Calculated properties

formula & space group & functional & modulus of elasticity in shear [GPa] & Young's modulus (Y) [GPa] \\
\hline
monoclinic VZnKO4 & Cc & DFT (r2SCAN) & 20.1 & 51 \\
Ra2HgBi2 & Ibam & r²SCAN+rVV10 & 13 & 35 \\
BaMg2FeH8 & P-3m1 & DFT (r2SCAN) & 43 & 102 \\
orthorhombic BeCa2Si2 & Cmcm & DFT (r2SCAN) & 49 & 116 \\
orthorhombic CuEu2LiSb2 & Pmmn & DFT (r2SCAN) & 33.7 & 80 \\
RaInGeH & P3m1 & DFT (r2SCAN) & 30.2 & 73 \\
cubic OsTcVGe & F-43m & DFT (r2SCAN) & 121 & 318 \\
trigonal Re3MoTaHf & P-3m1 & DFT (r2SCAN) & 69 & 190 \\